Computed values

Mo3SSe4Te (Cm), -1.2% biaxial strain in the (100) plane / PET-OMat-S+D3(BJ) (machine-learned potential) / lowest optical phonon at the zone centre (negative if imaginary) 88.87 cm⁻¹
VGdO4 (P4/nbm, tetragonal) / HISS / lowest optical phonon at the zone centre (negative if imaginary) 108.5 cm⁻¹
FeB-type TiSi (Pnma, orthorhombic), biaxial ε_∥ = +1.6%, (100) plane / r2SCAN / lowest optical phonon at the zone centre (negative if imaginary) 170.1 cm⁻¹
PbHgS2 (P-4m2, tetragonal), at a pressure of 1 GPa / N12 / lowest optical phonon at the zone centre (negative if imaginary) 28.50 cm⁻¹
CdHgS2 (Cm, monoclinic) / PET-OMat-S (machine-learned potential) / lowest optical phonon at the zone centre (negative if imaginary) 26.07 cm⁻¹
Zn6S3SeTe2 (P3m1, trigonal) / PET-OMAD-S (machine-learned potential) / lowest optical phonon at the zone centre (negative if imaginary) 30.16 cm⁻¹ / mean lattice thermal conductivity at 300 K 6.890 W/(m K) / lattice thermal conductivity across the c axis at 300 K 7.420 W/(m K) / lattice thermal conductivity along the c axis at 300 K 5.829 W/(m K) / mean lattice thermal conductivity at 300 K with a single isotope of each element 7.122 W/(m K)
CuAuBa2 (R3m, rhombohedral), +2.4% uniaxial deformation along [1-100], cell otherwise fixed / r2SCAN / lowest optical phonon at the zone centre (negative if imaginary) 43.99 cm⁻¹
In3AuBa (I4mm, tetragonal), biaxial ε_∥ = -1%, (110) plane / HSE06 / lowest optical phonon at the zone centre (negative if imaginary) 47.40 cm⁻¹